AlHF(a) → AlH(a) + F(a) on the Al-terminated (110) face of Al3Ta was studied in RPBE//rev-vdW-DF2 (remark: this method puts whole depositions too far uphill), where its ΔE_r (each adsorbed species calculated separately) equals 0.57 eV.
An In atom (bonded to 5 O at 2.07 to 2.16 Å) in amorphous InGaZnO4 with a low mass density of 5.53 g cm⁻³ (quenched structure 4, no defects) was studied in r2SCAN with semicore states (remark: such values missed their lab check, which had only other elements; a learned potential made the glass), where its quadrupole coupling constant C_Q of ¹¹⁵In equals 298 MHz.
an intermediate in the gas-phase ligand-exchange reaction IrCl(CO)3 + BH3 → IrH(CO)3 + BH2Cl (singlet, both breaking and forming bonds present) was studied in ωB97X-D3(BJ), where its S − S(separated reactants) at 298 K and 1 bar equals -148.7 J/(mol K), its r(Ir–B) for the extra bond linking the two reactants equals 2.46 Å, its Mayer bond index of the additional Ir–B bond joining the two reactants equals 0.22 and its q_Hirshfeld (first reactant fragment) equals 0.17 e.
gaseous AlH(nBu)⁻ (singlet, anion of: butylhydridoaluminium) was studied in ωB97X-D3(BJ), where its centre-to-ligand Al–H distance equals 1.701 Å, its centre-to-ligand Al–C distance equals 2.053 Å and its θ_C-Al-H equals 95 deg.
silicon–chlorine bond cleavage in SiH3-Cl by HF under aqueous conditions (associative attack at 1 molar etchant, with 3 more water molecules included explicitly) was studied in r2SCAN-D4/SMD//B3LYP-D4 (remark: this method missed its lab check; no saddle was found, so a constrained structure stands in for it), where its Gibbs free energy of TS2 (Si–Cl bond cleavage) relative to the separated reactants at 25 °C equals 40.0 kJ/mol.
Within r2SCAN + transition-state theory with r2SCAN vibrations, the Al_{i} defect in rhodium aluminide (RhAl) (#221) (remark: this method missed its lab check on diffusion in compounds; a lower path may exist) is found to have a lg D of the migrating defect, D in cm² s⁻¹, 300 °C of -4.8.
An O atom (bonded to 2 Ga and 2 Zn; 3.95 Å from the defect) at interstitial H (charge -1; as a hydroxyl; nearest metals Ga at 2.4 Å, Ga at 2.4 Å, Ga at 2.5 Å, Ga at 2.5 Å and Ga at 2.6 Å) in amorphous gallium-zinc oxide (2:1 Ga:Zn) was studied in HSE06 on r2SCAN geometries (remark: such values missed their lab check; a learned potential made the glass; metals trap two of the electrons, and in HSE06 such forms are almost never as stable as charge +1), where its ¹⁷O NMR quadrupolar coupling parameter C_Q equals 1.59 MHz.
Within PBE0-D3(BJ)//ωB97X-D3(BJ), the gas-phase dissociative ionization e⁻ + EtCHO → C2H5 + HCO⁺ + 2 e⁻ (parent molecule: propanal) is found to have a thermochemical onset at 0 K of 11.88 eV.